DFT results

When a (11-20)-oriented Ni3PtSc4 surface in No. 166 (11.2 Å thin film) is calculated with r²SCAN, the electronic density of states near the Fermi level (within about 0.2 eV) is 0.649 states/eV per atom.

We ran HSEsol on the (11-20) surface of RbHgBiBr6 in P312 (3.7 Å film) and found that its CBM depth below vacuum is 3.3 eV.

When a (101)-oriented AlMn surface in No. 123 (10.7 Å thin film) is calculated with PBEsol+DMFT, the maximum dynamically screened moment of a d shell in the paramagnetic state is 2.840 μB and the largest instantaneous d-shell magnetic moment is 3.161 μB.

When CuSiO3 in No. 51 is calculated with r2SCAN+D3(BJ) (remark: not the ground state), the maximum spin magnetic moment on a single atom is 0.695 μB.

When the (100) surface of Ag8Al in I4/mmm (12.8 Å film) is calculated with HSE06, the computed energy gap is 0.0 eV.

When the (11-20) surface of Ti2Ir3Sn2 in R3m (4.4 Å film) is calculated with BEEF-vdW, the work function is 4.3 eV.

We ran HSE12s on a (010)-oriented RuBa2O2Se2 surface in No. 12 (4.0 Å thin film) and found that its net spin moment is 0.3 μB/atom.

When a (110)-oriented GaIrTiMg surface in No. 216 (15.3 Å thin film) is calculated with r²SCAN, the surface energy γ is 1.8 J/m^2.